When P substituting for Si, plus added H, near the SiO₂/Si(001) interface in structural model 3 (in the silicon, 0.3 Å away from interface 1) is calculated with r2SCAN (remark: one site in one model; shallow levels aren't counted; the passivant doesn't stay bonded at the defect), the charge state of lowest formation energy over the whole Si band gap is 0.00 e.